- cubic BaSnO3 (Pm-3m): AMSET without the carriers' screening of phonons (r2SCAN's bands fitted to HSE06's, with spin-orbit coupling) relative contribution of polar optical phonons to hole scattering in the pure crystal at 900 K 97 %, AMSET p-type PF_best/PF_worst at 900 K and the optimal doping for the best axis 1.0, (S²σ)_max for hole doping along the highest-PF axis (AMSET, T = 900 K) 6.1 μW/(cm K²), σ (p = 10¹⁹ cm⁻³, 900 K, AMSET) 1 S/cm, hole drift mobility μ computed using AMSET at a carrier density of 10¹⁹ cm⁻³ and 900 K 1 cm² V⁻¹ s⁻¹